Crystal, Symmetry, Functional, Intensity reflection coefficient at 450 nm [%], Intensity reflection coefficient at 550 nm [%], Intensity reflection coefficient at 633 nm [%], Intensity reflection coefficient at 650 nm [%]
Hf₆Rh₅Zn, Immm, r²SCAN, 35, 43, 55, 57
Hf₂ZrGe, Cmcm, r²SCAN, 49, 52, 57, 57
MgNiIr₂, C2/m, r²SCAN, 57, 61, 64, 65
BaAu₄Bi₄, P4₂/nmc, r²SCAN+rVV10, 62, 61, 61, 61
MnAuSn, F-43m, r²SCAN, 46, 39, 35, 34
Sc₆RhZn₂, Immm, r²SCAN, 46, 58, 58, 57
Sr₂Pd₄In₃Bi, P-4m2, r²SCAN, 45, 70, 75, 76
ZrPd₂Au, Pmmn, r²SCAN, 51, 50, 49, 48
ScNi₂Ge₂Si, I4/mmm, r²SCAN, 49, 52, 50, 50
NbMnFe₄, F-43m, r²SCAN, 53, 61, 62, 62
CuSbTeO₆, P-31c, r²SCAN+U, 11, 14, 15, 15
La3PTe2, C2/m, r²SCAN+rVV10, 27, 21, 14, 13